Calculated properties

- Sb3AlNAs3 (No. 8), +3% biaxial strain parallel to (001): r2SCAN (remark: doubtful: it relaxed to a cell whose proportions differ from the given one's by over 8%) lowest optical phonon at the zone centre (negative if imaginary) 21.43 cm⁻¹
- MnCuGa (No. 194): PBEsol transverse speed of sound in a polycrystal 2.966 km/s, elastic Debye temperature 421.8 K
- Au6ZnCu2 (No. 2): WC (remark: doubtful: it includes the strain energy of another functional's geometry) energy of mixing from Au2Cu and Au2Zn in the C2/m structure -7.893 meV/atom
- Sr3Al2As4 (No. 15): PBEsol+D3(BJ) computed smallest direct gap 1.125 eV